DFT results

Q: What does r2SCAN+SOC give for the (010) surface of Ca4PBr5 in C2/m (8.3 Å film)?
A: The theoretical band-gap energy is 2.27 eV.

Task: estimate the GAM result for the neutral Te self-interstitial (Te_{i}) in Hg2Zn5Te7 in R3m (vs. pure elements, 42 atoms/cell) (remark: doubtful: it includes the strain energy of another functional's geometry).
Answer: formation energy 2.85 eV

Task: estimate the DFT (r2SCAN) result for Cd replacing Al (Cd_{Al}) in Nb2Mo2AlC3 in P6_3/mmc (16.7% Cd substitution).
Answer: unit-cell parameter a 3.124 angstrom, length of lattice vector c 23.77 angstrom, average distance from the impurity site to the 12 nearest atoms 3.038 angstrom and volume change per atom 0.653 %

Q: What does DFT (PBEsol) give for CaZr4Zn5 in P4/mmm?
A: The density of states within about 0.2 eV of the Fermi energy is 0.484 states/eV per atom.